{"compound": "tetragonal InK5Te4", "space_group": "I-4", "method": "r2SCAN+rVV10", "crystal density [g/cm^3]": 3.06, "E_coh [eV atom⁻¹]": 2.78}
{"compound": "CeTcSi2", "space_group": "Cmcm", "method": "PBE", "crystal density [g/cm^3]": 6.57, "E_hull (compound itself excluded from the hull) [meV per atom]": 60, "E_coh [eV atom⁻¹]": 5.74, "Fermi-level density of states [per eV per atom]": 1.51}